Calculated properties

Compound, Symmetry, Case, Functional, Remark, Isotropic part of the ¹⁷O hyperfine tensor [MHz], ¹⁷O dipolar hyperfine coupling T (A∥ = a_iso + 2T) [MHz]
IGZO (InGaZnO4), "P2/m, No. 10", "N replacing O neighboring Si replacing Ga, Ga and Zn ordered in rows, charge +1, spin 1/2, on the O site with 2 Ga and 2 Zn at a mean 2.03 Å, about C1 symmetry, nucleus: O with 1 Ga at 1.85 Å and 2 Zn at 1.95 to 1.96 Å, 2.67 Å from the atom with the most spin", r2SCAN on HSE06 geometries, in a test radical the isotropic part was over 25% off the all-electron value, -32.5, -11.8